DFT results

surface-bound SiH3 on the (111) facet of molybdenum, A = 1.2 nm² by rev-vdW-DF2 => work function Φ at 0.8 nm⁻² 4.34 eV, layer-averaged Bader charge of the adsorbates at a surface density of 0.8 nm⁻² -0.67 e, work function Φ at 5.0 nm⁻² 4.21 eV, layer-averaged Bader charge of the adsorbates at a surface density of 5.0 nm⁻² -0.60 e, work function Φ at 5.8 nm⁻² 4.07 eV, layer-averaged Bader charge of the adsorbates at a surface density of 5.8 nm⁻² -0.59 e